Computed values

Within ωB97M-V/SMD//B3LYP-D4, the intermediate in the aqueous cleavage of the Ge-Si bond of GeH2(SiH3)-SiH3 (a cluster model of SiGe) by OH⁻ (4 further explicit waters, etchant at 1 mol/L, direct path with no adduct; at this point: with the bond broken and a new group on the center) is found to have a central Ge atomic charge (IAO) of 0.64 e, an IAO charge on the leaving Si of -0.28 e and a Ge-O WBO (newly formed bond) of 0.71.
Within ωB97M-V/SMD//B3LYP-D4, the third transition state in the aqueous cleavage of the Ge-Ge bond of Ge(OH)3-GeH3 (a cluster model of germanium) by HF with H3O⁺ (3 further explicit waters, etchant at 1 mol/L, its parts already together, associative path; at this point: H transfer) is found to have a central Ge atomic charge (IAO) of 1.88 e and an IAO charge on the leaving Ge of -0.18 e.